Calculated properties

Li4SiSe4 in Cmcm
functional: DFT (r2SCAN)
VB1–VB2 splitting: 0.11 eV

monoclinic C15H12ClN3O5 in P21
functional: r2SCAN+rVV10
VB1–VB2 splitting: 0.00 eV

monoclinic GaNaP in C2/m
functional: DFT (r2SCAN)
VB1–VB2 splitting: 0.82 eV

tetragonal TcCa4N5 in I4
functional: DFT (r2SCAN)
VB1–VB2 splitting: 0.00 eV

tetragonal rubidium germanide in I41/acd
functional: DFT (r2SCAN)
VB1–VB2 splitting: 0.12 eV

Cs3TlIn2Br6 in C2/m
functional: r2SCAN+rVV10
VB1–VB2 splitting: 0.09 eV

RbNaF2 in P4/nmm
functional: DFT (r2SCAN)
VB1–VB2 splitting: 0.00 eV

orthorhombic K2InCl5·H2O in Pnma
functional: DFT (r2SCAN)
VB1–VB2 splitting: 0.00 eV

Na3Tl(NO3)4 in R32
functional: DFT (r2SCAN)
VB1–VB2 splitting: 0.06 eV

Ra3Si6O12N2 in P-3
functional: DFT (r2SCAN)
VB1–VB2 splitting: 0.01 eV

monoclinic Tm2DyRb3Te6 in C2/m
functional: r2SCAN+rVV10
VB1–VB2 splitting: 0.00 eV

LiAg2Bi3S6 in C2/m
functional: DFT (r2SCAN)
VB1–VB2 splitting: 0.02 eV